Calculated properties

DFT (PBEsol) predicts that Pb5(PO4)3Cl (P63/m) has a calculated band gap of 3.3 eV.
AM05 predicts that chalcopyrite CdSiAs₂ has a calculated band gap of 0.6 eV. Experimentally, it has a band gap of 1.55 eV (chalcopyrite).
r²SCAN, corrected for spin-orbit coupling gives CdTe a calculated band gap of 0.9 eV. In experiments on CdTe (F-43m), the band gap is 1.49 eV (zincblende, 298 K, direct).
rev-vdW-DF2 gives ZnSc₂S₄ thiospinel a calculated band gap of 0.5 eV. In experiments on it, the optical gap is 2.1 eV (spinel, optical absorption).